Calculated properties

Q: What does RPBE give for the Cu-doped (11-21)[1-100] symmetric tilt grain boundary in hcp Ru (segregant areal density 1.19 nm^-2) (remark: the same calculation in r2SCAN missed its lab check)?
A: The segregation energy from its most stable site in bulk Ru (negative if bound) (most stable site) is -0.50 eV.